Calculated properties

gas-phase ion-pair formation e⁻ + Cr(CO)4(PMe3) → Cr(CO)4⁻ + PMe3⁺ + e⁻
functional: r2SCAN-D4//ωB97X-D3(BJ)
remark: not checked against measurements
minimum energy thermochemically required for the reaction at 0 K: 7.54 eV

ordered In0.25Al0.75As (P-43m), O dopant on an As site, an ordered alloy, with the pure elements as reservoirs
functional: rev-vdW-DF2 with HSE06 band edges
remark: not checked against measurements
formation energy with the Fermi level at midgap: -1.87 eV
most stable charge state with the Fermi level at midgap: -1 e

gas-phase oxidative addition Mo(EtCp)2 + H2 → MoH2(EtCp)2
functional: ωB97X-D3(BJ)
reaction entropy change ΔS at 298 K and a pressure of 1 bar: -140.0 J/(mol K)
ZPE correction to ΔH_rxn: 23.1 kJ mol⁻¹

aqueous oxidation of the Si-H bond of Si-H at a corner of a ten-atom cage cut from silicon and capped with H, as on a (111) face (a cluster model of silicon) by H2O2, 3 further explicit waters, etchant at 1 mol/L, an alternative to the lowest path found, one-step oxidation
functional: ωB97M-V/C-PCM//B3LYP-D4
remark: this method missed its lab check
activation free energy at 25 °C (largest rise from the reactants or any earlier minimum): 160.4 kJ mol⁻¹

zinc monoxide (ZnO), Li dopant on a Zn site complexed with Li in an interstitial position, in its lowest form at each charge
functional: HSE
remark: not checked against measurements
P_min (q = 0), lowest principal value of the elastic dipole tensor P_ij (P > 0 for expansion): 1.0 eV
intermediate principal elastic dipole component, charge 0 (sign convention: positive = expansive): 1.8 eV
highest principal component of the elastic dipole tensor, P_max (charge state 0, positive for expansion of the host): 3.1 eV

In-Zn-O in the amorphous phase (In:Zn at. ratio 2:1), O atom (bonded to 4 In at 2.07 to 2.25 Å), defect-free, quenched sample 6
functional: HSE06 on r2SCAN geometries
remark: such values missed their lab check; a learned potential made the glass
oxygen-17 quadrupolar coupling C_Q: 2.30 MHz

divanadium nitride (V2N) (P-31m), Sn diffusion via vacancies, on V's site, paired with a vacancy of V
functional: optB86b-vdW on r2SCAN geometries
remark: the same calculation in r2SCAN missed its lab check
diffusion activation energy at constant vacancy concentration: 2.17 eV

the reaction Rh(EtCp)(cod)* → Rh(cyclo[C(CHCH3)CHCHCHCH])(cod)* + H* on Rh(111) precovered with 5.7 CO per nm², 1.57 nm² cell, cod: 1,5-cyclooctadiene
functional: optB88-vdW//rev-vdW-DF2
remark: the same calculation in rev-vdW-DF2 missed its lab check on clean surfaces' barriers
E_a from the adsorbed reactant: 0.45 eV
ΔΔE_TS (covered − clean, each vs. gas phase): -1.13 eV